Q: What does r²SCAN give for Br5 Fr2 I1 Rb4 (space group C2/m, no. 12)?
A: The electron band mass is 0.38 m_0.

Task: estimate the GGA-PBEsol result for SrMg2SnSi (space group I4mm).
Answer: Hill-averaged shear modulus GH 24.42 GPa, Young's modulus E in the Hill approximation 62.50 GPa, C11 84.21 GPa, C12 21.43 GPa, C13 32.28 GPa and C33 86.54 GPa

Task: estimate the WC result for PbF3 (lead fluoride) (space group Fm-3m, no. 225) (in the SnF3 lattice).
Answer: calculated band gap 1.24 eV

Task: estimate the PET-OMat-S (machine-learned potential) result for B3 N2 P1 (space group I-4m2, no. 119) (+4.5% [100] uniaxial strain, lateral dimensions fixed) (remark: without LO-TO splitting).
Answer: highest optical phonon frequency at Γ 949 cm^-1

Q: What does vdW-DF3-opt1 give for the Ti-V compound TiV3 (space group P4/mmm, no. 123)?
A: The average volume per atom is 13.8 Å^3/atom.

Q: What does Stillinger-Weber (force field) give for Cd4ZnSeTe4 (space group R3m)?
A: The softest optical mode frequency at q = 0 (negative if unstable) is 30.36 cm^-1.

Task: estimate the RPA@r²SCAN result for Al2 Ga1 In1 N5 Sc1 (space group Cm, no. 8).
Answer: E_f -1.05 eV per atom

Q: What does PBEsol+D3 give for NaAlPb2O6 (space group R3)?
A: The calculated band gap is 0.75 eV.

Q: What does GGA-PBEsol give for Sc5GaN6 (scandium gallium nitride) (space group Pmmm, no. 47)?
A: The average volume per atom is 10.9 Å^3/atom.

Q: What does PET-OMat-S (machine-learned potential) give for Zr2Ni4ZnAl (space group P-3m1)?
A: The E_f is -0.54 eV per atom.

Q: What does GGA-PBEsol give for Cu1 F1 P1 Sr1 (space group P4/nmm, no. 129)?
A: The E_f is -1.83 eV per atom.

Q: What does GGA-PBEsol give for K2MgSnTe4 (potassium magnesium tin telluride) (space group I-42m, no. 121)?
A: The direction-averaged hole mass mh (harmonic mean) is 0.585 m_0, the Hill-averaged shear modulus GH is 11.36 GPa, the Young's modulus E in the Hill approximation is 28.45 GPa, the C11 is 32.19 GPa and the C12 is 11.94 GPa.

Task: estimate the PET-MAD-S 1.6 (machine-learned potential) result for Pb3 S3 Te1 Zn1 (space group R3m, no. 160).
Answer: softest optical mode frequency at q = 0 (negative if unstable) 30.69 cm^-1

Q: What does MACE-MPA-0 (machine-learned potential) give for Ni3Si (space group Pm-3m) (+2.25% shear strain between [110] and [001])?
A: The softest optical mode frequency at q = 0 (negative if unstable) is 161.7 cm^-1.

Task: estimate the DFT-LDA result for CsRb4I2Cl3 (space group Immm).
Answer: E_f -2.00 eV per atom

Task: estimate the HSE result for MgBi2HfO6 (magnesium bismuth hafnium oxide) (space group R3, no. 146) (+1.5% shear, axes [11-20] and [0001]) (remark: without LO-TO splitting).
Answer: highest optical phonon frequency at Γ 703 cm^-1

Task: estimate the r²SCAN result for YTiP2 (yttrium titanium phosphide) (space group R-3m, no. 166).
Answer: basal-plane ρe-ph at 300 K 33.35 μΩ cm, ρph(300 K) along c 26.49 μΩ cm, λ 0.406 and electron mean free path at 300 K 4.764 nm

Q: What does DFT-LDA give for PbZnSeTe (space group Cc)?
A: The shear sound speed (polycrystalline) is 1.414 km/s and the Debye temperature from elastic constants is 156.2 K.

Q: What does r²SCAN+rVV10 give for C3 Ge1 Sn1 Zr3 (space group Pmm2, no. 25)?
A: The softest optical mode frequency at q = 0 (negative if unstable) is 36.78 cm^-1.

Task: estimate the BEEF-vdW result for VW2MoSi8 (vanadium tungsten molybdenum silicide) (space group P4/mmm, no. 123).
Answer: density of electronic states g(E) within roughly 0.4 eV on either side of the Fermi level 0.237 states/eV per atom

Q: What does TM give for Al3 As1 P2 (space group P63mc, no. 186)?
A: The direction-averaged hole mass mh (harmonic mean) is 0.382 m_0.

Q: What does HISS give for WVMo2S8 (tungsten vanadium molybdenum sulfide) (space group P-6m2, no. 187) (in the WHfMo2S8 lattice)?
A: The maximum site-projected spin moment is 1.202 μB.

Task: estimate the r²SCAN result for the Li-Zn compound Li3Zn (space group Fm-3m, no. 225) (remark: doubtful: two programs disagree under PBEsol).
Answer: λ 0.867

Task: estimate the HSE03 result for Ir2CdAl (space group P4/mmm).
Answer: bulk modulus B 203 GPa